Simulation summary

Calculations on Co transport along the (112̄4)/[11̄00] symmetric tilt grain boundary in hexagonal close-packed Ru with GGA-PBEsol (remark: the same calculation in r2SCAN missed its lab check) yield a Q = E_f + E_m along [11̄00] (E_f = 0 if no defect must form) of 2.58 eV, a Q = E_f + E_m along [224̄3̄] (E_f = 0 if no defect must form) of 2.40 eV, an activation energy in the easiest direction minus the bulk value of -2.79 eV and a minimum Q_gb plus segregation energy, relative to lattice diffusion of -3.15 eV.
With RPBE, we obtain for boron diffusion along the CSL heterointerface of Mo(110) and β-phase Si₃N₄(0001) (periodic interface cell with 15:2 surface cells, 19.5° between the lattices, Si₃N₄ strain 3.6% × 1.5%) (remark: the same calculation in r2SCAN missed its lab check; an idealized interface; some host atoms leave their sites in the lowest form) a Q = E_f + E_m along [1̄11] (E_f = 0 if no defect must form) of 2.09 eV, a Q = E_f + E_m along [11̄2] (E_f = 0 if no defect must form) of 1.80 eV, an activation energy in the easiest direction minus the bulk value of 0.60 eV and a minimum Q_gb plus segregation energy, relative to lattice diffusion of -1.40 eV.
Calculations on diffusion of Co along the fcc Cu Σ5 (310)[001] symmetric tilt GB with GGA-PBEsol (remark: the same calculation in r2SCAN missed its lab check) yield a Q = E_f + E_m along [001] (E_f = 0 if no defect must form) of 0.83 eV, a Q = E_f + E_m along [13̄0] (E_f = 0 if no defect must form) of 1.31 eV, an activation energy in the easiest direction minus the bulk value of -1.53 eV and a minimum Q_gb plus segregation energy, relative to lattice diffusion of -1.54 eV.
Calculations on Si self-diffusion along the Σ11 (113)[1-10] symmetric tilt grain boundary in diamond-cubic Si (charge 0) with HSE (remark: not checked against measurements) yield a Q = E_f + E_m along [11̄0] (E_f = 0 if no defect must form) of 2.97 eV and a Q = E_f + E_m along [332̄] (E_f = 0 if no defect must form) of 3.02 eV.
Calculations on Pt diffusion in bulk fcc Ir with RPBE (remark: the same calculation in r2SCAN missed its lab check) yield an activation enthalpy of diffusion, including any defect formation enthalpy of 3.91 eV.
Calculations on Bi diffusion along the coincidence interface of Cu(111) with Ru(0001) (13:12 interface supercell, azimuthal rotation 16.1°, misfit strain of -2.7% and -2.7% taken up by Ru) with r²SCAN (remark: this method missed its lab check; an idealized interface) yield a Q = E_f + E_m along [1̄01] (E_f = 0 if no defect must form) of 1.39 eV, a Q = E_f + E_m along [12̄1] (E_f = 0 if no defect must form) of 1.39 eV, an activation energy in the easiest direction minus the bulk value of -0.08 eV and a minimum Q_gb plus segregation energy, relative to lattice diffusion of -0.57 eV.
Calculations on B diffusion along the Σ11 (332)[1-10] symmetric tilt grain boundary in bcc Mo with RPBE (remark: the same calculation in r2SCAN missed its lab check) yield a Q = E_f + E_m along [11̄0] (E_f = 0 if no defect must form) of 1.97 eV, a Q = E_f + E_m along [113̄] (E_f = 0 if no defect must form) of 0.83 eV, an activation energy in the easiest direction minus the bulk value of -0.37 eV and a minimum Q_gb plus segregation energy, relative to lattice diffusion of -2.49 eV.
Calculations on Mg diffusion in bulk Rh with r²SCAN (remark: this method missed its lab check) yield an activation enthalpy of diffusion, including any defect formation enthalpy of 3.59 eV.